DFT results

Q: What does DFT (PBEsol) give for the neutral point defect Seᵢ in CdHg₅Se₂Te₄ in Cm, No. 8 (36-site supercell)?
A: The largest shift of a host atom is 1.263 Å.

Q: What does DFT (r2SCAN) give for a neutral F interstitial in Ga5As3Sb2 in Cm (30-atom cell)?
A: The largest shift of a host atom is 0.282 Å.

Task: estimate the DFT (r2SCAN) result for the neutral point defect Znᵢ in Ba₂MgAg₃Zn₄ in P4̄m2, No. 115 (30-site supercell).
Answer: largest shift of a host atom 1.098 Å

Q: What does r2SCAN+D3(BJ) give for a neutral S interstitial in Pt3SeS3Te2 in P3m1 (36-atom cell)?
A: The largest shift of a host atom is 0.690 Å.

Task: estimate the DFT (r2SCAN) result for the neutral point defect V_Ga (site 2 of 3) in Ga₃BN₂P₂ in P3m1, No. 156 (32-site supercell).
Answer: largest shift of a host atom 0.430 Å

Q: What does DFT (r2SCAN) give for the neutral point defect Scᵢ in ScVF₆ in Fm3̄m, No. 225 (32-site supercell)?
A: The largest shift of a host atom is 0.316 Å.

Q: What does DFT (r2SCAN) give for the neutral point defect Oᵢ in KAgSiF₆ in P312, No. 149 (27-site supercell)?
A: The largest shift of a host atom is 0.503 Å.

Q: What does DFT (r2SCAN) give for the neutral point defect Hᵢ in B₅P₂As₂Sb in R3m, No. 160 (30-site supercell)?
A: The largest shift of a host atom is 0.480 Å.

Task: estimate the DFT (r2SCAN) result for a neutral As interstitial in Ga8As7Sb in P3m1 (48-atom cell).
Answer: largest shift of a host atom 0.852 Å

Q: What does DFT (r2SCAN) give for the neutral point defect V_B (9-fold site) in TaRuB in Pmma, No. 51 (36-site supercell)?
A: The largest shift of a host atom is 0.082 Å.

Q: What does DFT (r2SCAN) give for the neutral point defect Kᵢ in cubic BaSi₂ (24-site supercell)?
A: The largest shift of a host atom is 0.580 Å.

Q: What does DFT (r2SCAN) give for a neutral Sc interstitial in Sc5Sb4Bi in Immm (30-atom cell)?
A: The largest shift of a host atom is 0.375 Å.

Task: estimate the DFT (r2SCAN) result for a neutral N interstitial in RhPd4 in R-3m (35-atom cell).
Answer: largest shift of a host atom 0.106 Å

Task: estimate the DFT (r2SCAN) result for the neutral point defect V_Pt (10-fold site) in YPt₅As in P4/mmm, No. 123 (28-site supercell).
Answer: largest shift of a host atom 0.091 Å

Task: estimate the DFT (PBEsol) result for the neutral point defect Ge_Se in ordered GeS₀.₄Se₀.₂Te₀.₄ in P1, No. 1 (50-site supercell).
Answer: largest shift of a host atom 0.721 Å

Q: What does DFT (r2SCAN) give for the neutral point defect Fᵢ in ordered Rb₀.₈K₀.₂F in Immm, No. 71 (30-site supercell)?
A: The largest shift of a host atom is 0.344 Å.

Task: estimate the r2SCAN+D3(BJ) result for the neutral point defect Sᵢ in ordered Hf₀.₅Zr₀.₅S₂ in C2/c, No. 15 (36-site supercell).
Answer: largest shift of a host atom 1.075 Å

Q: What does DFT (r2SCAN) give for the neutral point defect Oᵢ in Hf₂WIrO₈ in Cmmm, No. 65 (24-site supercell)?
A: The largest shift of a host atom is 1.214 Å.

Q: What does DFT (r2SCAN) give for the neutral point defect V_Nb (17-fold site) in Nb₅BGe₃ in P6₃/mcm, No. 193 (36-site supercell)?
A: The largest shift of a host atom is 0.315 Å.

Task: estimate the DFT (r2SCAN) result for the neutral point defect Zrᵢ in Zr₅Ge₂Sb in Fmmm, No. 69 (32-site supercell).
Answer: largest shift of a host atom 0.487 Å

Q: What does DFT (r2SCAN) give for the neutral point defect Cuᵢ in Ge₂Si₅C₅Sn₂ in R3m, No. 160 (42-site supercell)?
A: The largest shift of a host atom is 2.430 Å.

Q: What does DFT (r2SCAN) give for the neutral point defect V_Y in Y₂Sc₂CSb₂ in I4/mmm, No. 139 (35-site supercell)?
A: The largest shift of a host atom is 0.204 Å.

Q: What does DFT (r2SCAN) give for a neutral Cu interstitial in BeHg6Te7 in R3 (28-atom cell)?
A: The largest shift of a host atom is 0.265 Å.

Q: What does DFT (r2SCAN) give for the neutral point defect Nᵢ in TiVGe in I4/mmm, No. 139 (30-site supercell)?
A: The largest shift of a host atom is 0.162 Å.